tetragonal Cd2Se4Sn in I-4, tetragonal, (110) surface plane
functional: r²SCAN+rVV10
E_surf: 0.7 J m-2

CeNi2Si2 in I4/mmm, (001) surface
functional: r2SCAN
E_surf: 1.8 J m-2

C49-titanium disilicide, (150) surface plane
functional: r²SCAN+rVV10
E_surf: 2.0 J m-2

orthorhombic Ga2IrNi5 in Pbam, orthorhombic, (021) surface plane
functional: r2SCAN
E_surf: 2.0 J m-2

rhombohedral Ca2Zn7 in R-3m, rhombohedral, (11-29) surface plane
functional: r2SCAN
E_surf: 1.0 J m-2

rhombohedral AlPd, (10-10) surface plane
functional: r²SCAN+rVV10
E_surf: 1.9 J m-2

orthorhombic CoScZr2 in Pnma, orthorhombic, (001) surface plane, non-spin-polarized
functional: r2SCAN
E_surf: 1.8 J m-2

Cs2GeSe3 in C2/m, (11-2) surface
functional: r²SCAN+rVV10
E_surf: 0.3 J m-2

spinel MnO4V2, (100) surface plane
functional: r2SCAN
E_surf: 1.4 J m-2

C15 Cu2Mg, (210) surface plane
functional: r2SCAN
E_surf: 1.5 J m-2

cubic Cr3IrN in Pm-3m, cubic, (211) surface plane
functional: r2SCAN
E_surf: 2.4 J m-2

MgCu4Sn-type MgNi4Y, (210) surface plane
functional: r2SCAN
E_surf: 1.9 J m-2

orthorhombic InN2Sc in Pna21, orthorhombic, (001) surface plane
functional: r2SCAN
remark: may be polar
E_surf: 1.6 J m-2

tetragonal COTi4 in I41md, tetragonal, (112) surface plane
functional: r2SCAN
E_surf: 2.4 J m-2

tetragonal Al2CaGe2 in I4/mmm, tetragonal, (116) surface plane
functional: r2SCAN
E_surf: 0.5 J m-2

rhombohedral Au6Pd12Sn in R-3, rhombohedral, (01-12) surface plane
functional: r2SCAN
E_surf: 1.5 J m-2

monoclinic Al5Cu4Ni in C2/m, monoclinic, (10-1) surface plane, non-spin-polarized
functional: r2SCAN
E_surf: 1.6 J m-2

hexagonal Sn2Zr in P6222, hexagonal, (11-21) surface plane
functional: r2SCAN
E_surf: 1.1 J m-2

trigonal Ga2HfRu3 in P-3m1, trigonal, (11-20) surface plane
functional: r2SCAN
E_surf: 2.2 J m-2

monoclinic Hf15O32Tc in Cm, monoclinic, (010) surface plane
functional: r2SCAN
E_surf: 1.4 J m-2

hexagonal Sb3SeZr5 in P63/mcm, hexagonal, (30-34) surface plane
functional: r2SCAN
E_surf: 1.0 J m-2

monoclinic BaCu3Sb2 in C2/m, monoclinic, (20-1) surface plane
functional: r2SCAN
remark: perhaps lowered by a distortion
E_surf: 0.5 J m-2

Mg3Au6Zn in P21/m, (10-2) surface
functional: r2SCAN
E_surf: 0.9 J m-2

Sc6Ru7Al16 in Fm-3m, (310) surface
functional: PBEsol
E_surf: 2.0 J m-2